crystal	functional	remark	result
one Br atom on free-standing graphene with a divacancy whose 4 rim atoms are replaced by N and O in turn	transition-state theory on RPBE-D3(0) on r2SCAN+rVV10 geometries	not checked against measurements; bonds of the sheet break open; the atom probably desorbs more easily than it passes; rough, by a factor of ten or more; no tunnelling	log10 of the rate of crossing the barrier through the sheet in s⁻¹ (from where it lands, 25 °C) -39.0; log10 of the rate of crossing the barrier through the sheet in s⁻¹ (from where it lands, 400 °C) -11.0
one F atom on free-standing graphene with a four-atom hole (one C and its three neighbours) whose 6 rim atoms each carry one H	transition-state theory on r2SCAN+rVV10	not checked against measurements; only between two bound sites, not for getting free; leaving the opening costs more; rough, by a factor of ten or more; no tunnelling	log10 of the rate of crossing the barrier through the sheet in s⁻¹ (from where it lands, 25 °C) 1.4; log10 of the prefactor for crossing the barrier through the sheet in s⁻¹ (from where it lands, 25 °C) 13.4; log10 of the rate of crossing the barrier through the sheet in s⁻¹ (from where it lands, 400 °C) 7.9; log10 of the prefactor for crossing the barrier through the sheet in s⁻¹ (from where it lands, 400 °C) 13.3